Computed values

orthorhombic BaSrMgAs₂ (space group Cmc2₁, #36); DFT-HSE06; V/N 30.6 Å³/atom
La2Al4Sn3Si (space group Amm2); DFT-HSE06; V/N 23.6 Å³/atom
tetragonal Sn₂Mg₂S₃Te (space group P4mm, #99); DFT-r2SCAN; V/N 25.7 Å³/atom
SrMn2C2 (space group I4/mmm); DFT-PBEsol (remark: doubtful: it relaxed to a cell whose proportions differ from the given one's by over 8%); V/N 13.1 Å³/atom
BaCa2La3Ge3Sn3 (space group C2); DFT-PBEsol; V/N 28.9 Å³/atom
tetragonal Ca₃PClI₂ (space group P4/mmm, #123); r2SCAN-L; V/N 30.8 Å³/atom
orthorhombic Ba₂AuAs (space group Immm, #71); DFT-PBEsol; V/N 30.1 Å³/atom
TaCo2Ni (space group I-4m2); DFT-PBEsol; V/N 11.8 Å³/atom
orthorhombic Pd₃Au₂Mg (space group Cmmm, #65); DFT-PBEsol; V/N 15.6 Å³/atom
monoclinic NiTa₂Se₆ (space group C2/m, #12); r2SCAN+D3(BJ); V/N 21.7 Å³/atom
MoWB4 (space group Cm); DFT-r2SCAN; V/N 9.1 Å³/atom
monoclinic HfTi₂Fe₃IrRh₂Ga₃ (space group Cm, #8); DFT-PBEsol; V/N 13.3 Å³/atom
orthorhombic Y₄RuSe₃ (space group Cmmm, #65); DFT-PBEsol; V/N 23.4 Å³/atom
monoclinic Ru₄Pd₂Ni₂Si₅Ge₃ (space group Cm, #8); DFT-HSE06; V/N 13.8 Å³/atom
monoclinic Sc₂Ti₂Ir₃ (space group C2/m, #12); DFT-PBEsol; V/N 17.1 Å³/atom
hexagonal Na₃Ba₃AsSb₂ (space group P6̄2m, #189); PET-OMat-S (machine-learned potential); V/N 34.6 Å³/atom
monoclinic Ru₄Ni₃ (space group C2/m, #12); MACE-MPA-0 (machine-learned potential); V/N 12.7 Å³/atom
tetragonal Pt₂Sn (space group I4/mmm, #139); DFT-PBEsol; V/N 19.0 Å³/atom
CrIrCo2 (space group Cmcm); DFT-PBEsol; V/N 11.2 Å³/atom
monoclinic CuAg₃Hg₂Si₂Se₄Te₄ (space group C2, #5); DFT-PBEsol; V/N 26.9 Å³/atom
BaMg5Au2 (space group Immm); PET-OMAD-S (machine-learned potential); V/N 24.1 Å³/atom
hexagonal Co₃Zn (space group P6̄m2, #187); PET-OMat-S (machine-learned potential); V/N 11.5 Å³/atom
Mn2Ga2Se5 (space group P-3m1); rVV10 (remark: not the ground state); V/N 23.7 Å³/atom
trigonal Rb₂NaIrBr₆ (space group P3̄m1, #164); DFT-r2SCAN; V/N 33.5 Å³/atom